Computed values

AlBNP in P3m1, -1% biaxial strain in the (0001) plane; PBEsol; average volume per atom: 11.2 Å3/atom
2H-gallium antimonide, at a pressure of 2 GPa; PBEsol; ΔV/V: -3.541 %